First-principles data

PET-MAD-S 1.6 (machine-learned potential) gives Zr2Ti3Ge4 (P21/c) (at 4 GPa) a mean atomic volume of 16.6 Å³ per atom.
GFN1-xTB (tight binding) gives TiPt<sub>2</sub>S<sub>2</sub>Se<sub>4</sub> (P3m1) (external pressure of 1.5 GPa) (remark: doubtful: it relaxed to a cell whose proportions differ from the given one's by over 8%) a mean atomic volume of 17.6 Å³ per atom.
PBEsol+D3 gives a sheet of Sn3S4Se2 (+0.75% biaxial strain in its plane) an electron affinity χ of 5.16 eV.
HSE12s predicts that ZrMoWO<sub>8</sub> (Cm) (external pressure of 3 GPa) has a theoretical E<sub>g</sub>^dir of 4.739 eV.
r²SCAN predicts that LaY<sub>2</sub>ScP<sub>4</sub> (Imma) (Imma site ordering, fraction of unlike pairs = 46%) has a mean atomic volume of 23.2 Å³ per atom.
MACE-MPA-0 (machine-learned potential) predicts that NbPd (P4/mmm) (remark: without LO-TO splitting) has a maximum zone-center phonon frequency (no LO-TO splitting) of 194 cm^-1.
GGA-PBEsol gives YRhZn<sub>4</sub> (F-43m) a conduction-band effective mass of 0.81 mₑ.
r²SCAN gives InSn<sub>2</sub> (I4/mmm) a theoretical VBM–CBM gap of 0.00 eV.
DSH gives PbGeAl<sub>2</sub>F<sub>10</sub> (C2) a theoretical E<sub>g</sub>^dir of 8.354 eV.
HSE12s gives NiAgIr6 (P4/mmm) (on the lattice of PtAgIr6) (remark: doubtful: the run may have ended in a false, metastable or unconverged electronic or spin state) a net magnetic moment μ of 0.76 μB/atom.
GGA-PBEsol gives Nb<sub>2</sub>Co<sub>7</sub> (C2/m) (external pressure of 15 GPa) a density of states within about 0.2 eV of the Fermi energy of 1.516 states/eV per atom and a largest on-site spin moment of 0.647 μB.
rMS-RPBEl predicts that Zr2IrRu3 (R-3m) (+1.5% biaxial strain in the (0001) plane) has an energy relative to the unstrained structure of 8.651 meV atom⁻¹ and an average in-plane normal stress (+ tensile, − compressive) of 5.620 GPa.
GGA-PBEsol gives MgHg<sub>7</sub>S<sub>4</sub>Se<sub>4</sub> (P3m1) (-1.2% (11-20) biaxial strain) an energy relative to the unstrained structure of 1.633 meV atom⁻¹ and an average in-plane normal stress (+ tensile, − compressive) of -0.770 GPa.
GGA-PBEsol gives Be<sub>3</sub>Zn<sub>3</sub>S<sub>4</sub>Te<sub>2</sub> (P3m1) a lowest optical-branch frequency at the BZ center (negative for an imaginary mode) of 40.50 cm^-1, an average high-frequency dielectric constant of 6.535 and a directionally averaged long-wavelength refractive index of 2.556.
r²SCAN gives NaCaSbCl<sub>6</sub> (P312) a conduction-band effective mass of 1.23 mₑ.
GGA-PBEsol gives Ti6CSe2 (C2/m) a density of states within about 0.2 eV of the Fermi energy of 0.689 states/eV per atom.